We ran DFT-PBEsol on Al substituting for Co (site 3 of 3) in Co4Ni3Ag (space group P-4m2) (1 in 16) and found that its N(E) within ~0.4 eV of E_F is 1.106 states/eV per atom, its degree of spin polarisation around E_F is -59.70 %, its total magnetic moment per cell is 30.14 μ_B and its largest local magnetic moment (spin contribution) is 1.717 μ_B.
When Te at the B position (Te_B) in hexagonal VB2 (3.12% Te) is calculated with DFT-r2SCAN, the N(E) within ~0.4 eV of E_F is 0.462 states/eV per atom.